{"compound": "α-In2Se3-type monolayer of In2Se3 at the transition state of uniform reversal with its dipole like the polar form's", "system": "the polar form is taken with its fourfold metal below and sixfold above, in an applied vertical field D/ε0, positive upward, atoms held fixed", "method": "DFT (LDA)", "remark": "not checked against measurements", "energy difference from the polar phase in an applied field of -2 V/nm [meV per 5-atom cell]": 42.59, "energy difference from the polar phase in an applied field of -1 V/nm [meV per 5-atom cell]": 40.17, "energy difference from the polar phase in an applied field of -0.4 V/nm [meV per 5-atom cell]": 38.76, "energy difference from the polar phase in an applied field of 0 V/nm [meV per 5-atom cell]": 37.84, "energy difference from the polar phase in an applied field of 0.4 V/nm [meV per 5-atom cell]": 36.94, "energy difference from the polar phase in an applied field of 1 V/nm [meV per 5-atom cell]": 35.61}
{"compound": "α-In2Se3-type monolayer of In2S3 at the transition state of uniform reversal with its dipole opposite to the polar form's", "system": "the polar form is taken with its fourfold metal below and sixfold above, in an applied vertical field D/ε0, positive upward, atoms held fixed", "method": "DFT (PBEsol)", "remark": "not checked against measurements", "energy difference from the polar phase in an applied field of -2 V/nm [meV per 5-atom cell]": 67.38, "energy difference from the polar phase in an applied field of -1 V/nm [meV per 5-atom cell]": 48.50, "energy difference from the polar phase in an applied field of -0.4 V/nm [meV per 5-atom cell]": 37.21, "energy difference from the polar phase in an applied field of 0 V/nm [meV per 5-atom cell]": 29.70, "energy difference from the polar phase in an applied field of 0.4 V/nm [meV per 5-atom cell]": 22.20, "energy difference from the polar phase in an applied field of 1 V/nm [meV per 5-atom cell]": 10.98}